First-principles data

According to r2SCAN, a (0001)-oriented film of TiGe2 (about 11 Å thick) has an electron work function of 4.06 eV. At the r2SCAN level, the Sn2PdCo (10-10) surface (P-3m1, no. 164) (13.6 Å film) shows an electron work function of 4.25 eV. According to MS0, a (100)-oriented film of Al3V2 (about 9 Å thick ({310} on the underlying cubic axes)) has an electron work function of 3.89 eV. According to HISS, the Mo3Nb2Ta (010) surface (Cmm2, no. 35) (11.4 Å film) has an electron work function of 4.75 eV. According to r2SCAN, the (001) surface of HfFeGe (I4/mmm) (6.6 Å film) has an electron work function of 3.41 eV. At the HSE06 level, the Ni2ScGe3 (001) surface (I4/mmm, no. 139) (11.9 Å film) shows an electron work function of 5.12 eV. According to PBEsol, the Cr3CN (110) surface (Cmcm, no. 63) (7.9 Å film) has an electron work function of 4.24 eV. According to PBEsol, the ZnZr3N (110) surface (Cmcm, no. 63) (9.5 Å film) has an electron work function of 3.31 eV. According to rVV10, a sheet of TaMo3Se8 (Pm) (1 layer) has an electron work function of 5.42 eV. According to EV93, the La6Te3SeS2 (010) surface (C2/m, no. 12) (19.3 Å film) has an electron work function of 2.15 eV. According to LDA, a (001) film of TiPSe (about 12 Å thick (on the ordered crystal's own axes)) has an electron work function of 5.23 eV. According to HISS, a (10-10)-oriented film of Cu6La2Sr (about 13 Å thick ({11-20} on the underlying hexagonal axes), with Ag for the outermost Cu) has an electron work function of 3.54 eV. At the HSE06 level, the TaSrBa2O6 (010) surface (C2/m, no. 12) (9.1 Å film) shows an electron work function of 5.96 eV. According to r2SCAN, the FeSb2 (001) surface (Pnnm, no. 58) (6.2 Å film) (remark: doubtful) has an electron work function of 4.32 eV. At the r2SCAN level, the NiLa2 (110) surface (C2/m, no. 12) (14.0 Å film) (remark: doubtful: the cells may differ in a second way, such as a distortion that only some of them made, so their differences needn't come from the stated change) shows an electron work function of 2.75 eV. At the SOGGA level, the W4NbTa (11-20) surface (P-3m1, no. 164) (9.0 Å film) shows an electron work function of 4.67 eV.